La2AcTaNb2O12 (Cc) by DFT-r2SCAN → volume 14 Å³/atom
MgZnSe₄ (magnesium zinc selenide) (P2₁/c) by r²SCAN+rVV10 → formation energy -0.7 eV/atom